Calculated properties

DFT-LDA predicts that MnFe (space group P4/mmm) (remark: doubtful) has a mean atomic volume of 10 Å³ per atom.
PBE+D3(BJ) gives a sheet of Hf2TiS6 (space group C2/m) (1 layer) a conduction band minimum below the vacuum level of 5.6 eV.
Tersoff (force field) predicts that Ge-I has a v_L (polycrystal) of 5.361 km s⁻¹, a transverse elastic wave velocity in the polycrystal of 3.300 km s⁻¹ and an elastic Debye temperature θ_D of 383.3 K. When it is measured, the longitudinal speed of sound is 5.41 km/s, the transverse speed of sound is 3.207 km/s (cubic, 0 K) and the Debye temperature is 370 K (diamond structure, approximate value).
PET-OMat-S (machine-learned potential) gives Si₃Ge₃N₈ (space group Pm) a formation energy per atom of -0.6 eV atom⁻¹.
DFT-LDA predicts that a neutral Si interstitial in fluorite-type CoSi2 (space group Fm-3m) (48-atom cell) has a largest displacement of a host atom of 2.037 Å.
r²SCAN predicts that Hf2Zr2Ni7Ge6 (space group Fmmm) has a density of states N(E) averaged over approximately E_F ± 0.4 eV of 0.726 states/eV per atom.
GGA-PBE predicts that In₄Al₂P₃As₃ (space group Cm) has a mean interatomic distance between aluminum and its 4 nearest neighbouring atoms of 2.481 Å.
GGA-PBE gives Ta₂MoSi₆ (space group C222) (remark: doubtful: it includes the strain energy of another functional's geometry) a formation energy per atom of -0.5 eV atom⁻¹.
DFT-LDA gives Hf4ZnSn (space group C2/m) a formation energy per atom of -0.2 eV atom⁻¹.
PET-OMat-S (machine-learned potential) predicts that a (0001)-oriented surface of Rh₃Si₂ (space group P-3m1) (15.1 Å thick film) has a surface energy σ of 1.7 J m⁻².
SevenNet-l3i5+D3(BJ) (machine-learned potential) gives a neutral missing O atom (next to 1 Al and 1 Ta) in Ba₂AlTaO₆ (space group P4/mmm) (relative to the pure elements, supercell of 40 atoms) a formation energy of 5.5 eV.
r²SCAN predicts that a (10-10)-oriented surface of CoAg (space group R-3m) (3.9 Å thick film) has a density of states N(E) averaged over approximately E_F ± 0.2 eV of 0.749 states/eV per atom, a spin polarisation in the vicinity of the Fermi level of -62.15 % and a maximum spin magnetic moment on a single atom of 2.115 μB.
PBEsol+D3(BJ) gives a neutral missing Ga atom (site 1 of 8) in a sheet of Ga₈Se₅S₃ (supercell of 32 atoms) (remark: doubtful) a total spin moment per cell of 0.318 μB and a maximum spin magnetic moment on a single atom of 0.109 μB.
PBE+D3(BJ) predicts that a sheet of TaWS4 (space group Cm) (1 layer) has a density of states N(E) averaged over approximately E_F ± 0.2 eV of 0.409 states/eV per atom.
r²SCAN predicts that a (100)-oriented surface of TiWO₅ (space group Pmn2₁) (5.7 Å thick film) has a conduction band minimum below the vacuum level of 5.3 eV.
PBE0 predicts that Si₆Sn₃GeC₂ (space group P3) (remark: doubtful: it includes the strain energy of another functional's geometry) has a mixing enthalpy with respect to P31m Si₂SnGe and P31m Si₂SnC of -55.05 meV atom⁻¹.
GGA-PBEsol predicts that a neutral missing N atom (next to 6 Sc) in Sc₃In₂N₅ (space group R-3m) (relative to the pure elements, supercell of 30 atoms) has a formation energy of 3.8 eV.
GGA-PBEsol predicts that HfNbC₂ (space group P3m1) has a density of states N(E) averaged over approximately E_F ± 0.4 eV of 0.430 states/eV per atom.
PET-MAD-S 1.6 (machine-learned potential) predicts that In₂AlPSb₂ (space group P3m1) has a frequency of the lowest Γ-point optical mode (negative values denote imaginary frequencies) of 31.47 1/cm.
GGA-PBE gives a substitutional Ga impurity at the Zn site in Li₆ZnO₄ (space group P4₂/nmc) (substituted fraction x = 1/4) a substitution energy E_sub of 1.2 eV.
GGA-PBEsol predicts that the (10-10) surface of Zr2NbN3 (space group P-3m1) (11.1 Å film) has a work function of 3.3 eV.
DFT-LDA gives W₃MoS₄TeSe₃ (space group Pm) a directionally averaged hole effective mass (harmonic mean) of 0.922 mₑ.
GGA-PBEsol predicts that Hg₂As₃I (space group C2/c) has a bulk modulus K of 43 GPa.
PBE+D3(BJ) predicts that a neutral missing W atom in WMoP₂Cl₂ (space group P3m1) (supercell of 24 atoms) has a calculated HOMO-LUMO energy gap ΔE_HL of 0.177 eV.